With r²SCAN, we obtain for the (101̄0) face of Pt₅Ba (space group #191) (half a plane of BaPt termination above Pt) an E_vac − EF of 3.00 eV.

With r²SCAN, we obtain for a neutral lanthanum-site vacancy in Ga₂La (space group #191) (La-rich) an unrelaxed defect formation energy of 4.33 eV.

With r²SCAN, we obtain for the (100) face of CoFe₅Ge₆ (space group #10) (half a plane of FeCo termination above FeGe₃) a surface energy of 1.49 J m-2.

Calculations on the (001) face of ZnMg₃O₄ (space group #47) (half a plane of ZnO termination above MgO, from the bulk band edges) with r²SCAN yield an EA of 1.93 eV.

Calculations on C₂H₂AgN₇O₄ (space group #19) with r2SCAN+rVV10 yield an area-normalized exfoliation energy of 23.9 meV/Å^2, an E_exf of 35 meV/atom, an ionization potential of the 2D sheet of 6.00 eV and an electron affinity (EA) of a single layer of 3.07 eV.

Calculations on a random mixed crystal of Zn₀.₉₃₃Ca₀.₀₆₇Se (space group #216) with r²SCAN yield a mean separation between nearest-neighbor zinc and selenium atoms of 2.46 angstrom and a mean separation between nearest-neighbor calcium and selenium atoms of 2.76 angstrom.

With r2SCAN with HSE06 band edges, we obtain for Al on Hf's site in Na2HfSi2O7 (space group P-1) (remark: further charges may be stable) a number of singly occupied orbitals in the 0 charge state of 1 and a number of singly occupied orbitals in the -1 charge state of 0.00.

Calculations on a cobalt dopant on a copper site in Al₂CuAgSe₄ (space group #121) with r2SCAN with HSE06 band edges (remark: further charges may be stable) yield a (1+/0) level relative to the valence band maximum of 0.96 eV and a (1+/0) level's depth below the conduction band minimum of 0.78 eV.

Calculations on a zinc divacancy in wurtzite ZnO with HSE (remark: the host may rearrange around v_Zn–v_Zn(-1)) yield an E_bind (V(Zn)¹⁻ + V(Zn)⁰ → (V(Zn)-V(Zn))¹⁻, positive if bound) of 1.42 eV.

Calculations on the (100) face of Cu₃Y₃Sb₄ (space group #220) (half a plane of Y₂Cu₂ termination above 2 Sb) with r²SCAN yield a perpendicular relaxation of the outermost yttrium atoms away from the slab's central plane of -0.32 angstrom and a perpendicular relaxation of the outermost copper atoms away from the slab's central plane of -0.36 angstrom.

With r²SCAN, we obtain for a neutral Te vacancy in Pd20Te7 (space group R-3) (site 3a at 0 0 0, Te-rich) an unrelaxed defect formation energy of 2.43 eV and a change in total magnetic moment of 0.0 μB.

Calculations on Fe on Ga's site in wurtzite GaN (space group P63mc) with r2SCAN with HSE06 band edges yield a PL band width W(300 K) for electron capture by the +1 state of 0.44 eV.

Calculations on the (110) face of cubic SnSrO₃ (half a plane of O termination above SrSnO) with r²SCAN yield a filled surface-state level above Ev of 0.30 eV, an unoccupied surface-state depth (Ec − Ess) of 0.15 eV and a mean tensile surface stress (τ11 + τ22)/2 of 1.0 N/m.

Calculations on a fluorine-site vacancy in ThRb₂F₆ (space group #189) (3g (0.67, 0, 0.5)) with DD-RSH-CAM (remark: further charges may be stable) yield a (1+/0) level relative to the valence band maximum of 9.95 eV, a (1+/0) level's depth below the conduction band minimum of 2.71 eV, a (0/1−) level relative to the valence band maximum of 11.57 eV and a (0/1−) level's depth below the conduction band minimum of 1.10 eV.

With r²SCAN, we obtain for the (001) surface of Ba5Ti2N6 (space group P-1) (ending in Ba over Ba and BaN, from the bulk band edges) (remark: The ionisation energy lies outside the usual range, so it may be wrong) a valence band maximum below the vacuum level of 1.28 eV.

With r2SCAN with HSE06 band edges, we obtain for a silicon-site vacancy in CdBeSi₂P₄ (space group #82) (site multiplicity 2, Wyckoff letter b, coordinates 0, 0, 0.5) a number of singly occupied orbitals in the +2 charge state of 0.00, a number of singly occupied orbitals in the 0 charge state of 0.00, a number of singly occupied orbitals in the -2 charge state of 0.00 and a number of singly occupied orbitals in the -3 charge state of 1.